Measurements on unstrained HgGa2Se4 (defect chalcopyrite, I-4) find a band gap of 1.95 eV (298 K). HSE06@PBE predicts that defect chalcopyrite HgGa2Se4 in I-4 (+3% uniaxial strain along [001]) has a calculated electronic band gap of 1.75 eV.
PBEsol predicts that Ba4Au2BiP in Pmmm (remark: doubtful: the gap is so narrow that the bands may be crossed or inverted) has a calculated electronic band gap of 0.04 eV.
mTASK predicts that ordered In0.6Ga0.4As0.2Sb0.8 in #44 has an onset energy of strong light absorption (abs. coeff. 10/μm) of 1.798 eV, a reflectivity at 589 nm of 36.65 %, an index of refraction at 589 nm of 3.833, a k (589 nm) of 0.920, an index of refraction at 193 nm of 1.277 and a k (193 nm) of 2.458.
rev-vdW-DF2 predicts that SnVSe3Te in #8 (remark: doubtful) has a N(E) within ~0.2 eV of EF of 0.612 states/eV per atom.
PBEsol predicts that Cd2ZnMg3S4Se2 in #1 has a harmonic average of the effective mass of holes over crystal directions of 0.523 m_0.
r²SCAN predicts that GaZnNi2Fe4 in #115 (remark: doubtful: it includes the strain energy of another functional's geometry) has an enthalpy of formation of -0.09 eV/atom.
LDA predicts that CH3F in #14 (under 2 GPa pressure) (remark: doubtful: the cells may differ in a second way, such as a distortion that only some of them made, so their differences needn't come from the stated change) has a V/N of 6.9 Å³/atom.
SevenNet-l3i5 (machine-learned potential) gives CdBa2H6 in #139 a G_Hill of 22.14 GPa, a VRH-averaged elastic modulus E of 55.42 GPa, an elastic stiffness c11 of 76.51 GPa, an elastic stiffness c12 of 16.06 GPa, an elastic stiffness c13 of 25.31 GPa and an elastic stiffness c33 of 51.29 GPa.
PBEsol gives Ag3RuHf4 in #123 (remark: without LO-TO splitting) a highest optical phonon frequency at Γ of 176 1/cm.
mBJ gives MnMg7O8 in #123 an onset energy of strong light absorption (abs. coeff. 10/μm) of 6.780 eV, a reflectivity at 589 nm of 5.908 %, an index of refraction at 589 nm of 1.642, a k (589 nm) of 0.000, an index of refraction at 193 nm of 1.892 and a k (193 nm) of 0.042.
HISS predicts that Sn2AgNi4Sb in #139 has a calculated electronic band gap of 0.00 eV.
r²SCAN predicts that Ba3SrFe2Se9 in P3m1 (at 1.5 GPa) (remark: not the ground state) has a lattice parameter along the a axis of 6.766 Å, a length of lattice vector c of 10.78 Å, a density of 5.135 g/cc, an average distance from each atom to its closest neighbor of 2.660 Å, a d_min(Ba–first shell) of 3.283 Å and a largest Ba–ligand distance in the first coordination shell of 3.668 Å.